First-principles data

Task: estimate the hybrid DFT (HSE06) result for neutral V$_{\mathrm{Mo}}$ (site 2 of 2) in Ta$_{4}$Mo$_{3}$ intermetallic (I4/mmm, No. 139) (simulation box of 35 atoms).
Answer: density of states within about 0.4 eV of the Fermi level 0.771 states/eV per atom

Q: What does DFT (PBEsol) give for the (010) facet of Ba$_{5}$Ca intermetallic (Amm2, No. 38) (slab thickness = 6.4 Å) (remark: doubtful: the cells may differ in a second way, such as a distortion that only some of them made, so their differences needn't come from the stated change)?
A: The surface energy is 0.4 J/m².